Zr$_{3}$C$_{2}$S (space group P6$_{3}$/mmc, No. 194), neutral Zr-site vacancy (3-fold site), 48-atom supercell, elemental reference states / r2SCAN / formation energy 4.80 eV
W$_{5}$V$_{5}$Ti$_{2}$ (space group P3m1, No. 156), neutral Ti-site vacancy (14-fold site), 36-atom supercell, elemental reference states / r²SCAN-L (remark: doubtful: it includes the strain energy of another functional's geometry) / formation energy 3.05 eV
CoZrLiGe (space group F$\bar{4}$3m, No. 216), neutral Co antisite on the Li site, 32-atom supercell, elemental reference states / MACE-MPA-0+D3(BJ) (machine-learned potential) / formation energy 1.15 eV
ordered Sn$_{0.5}$Ge$_{0.5}$S$_{0.5}$Se$_{1.5}$ (space group C2/m, No. 12), neutral Se antisite on the Sn site, 24-atom supercell, elemental reference states / optB86b-vdW (remark: doubtful: it includes the strain energy of another functional's geometry) / formation energy 1.72 eV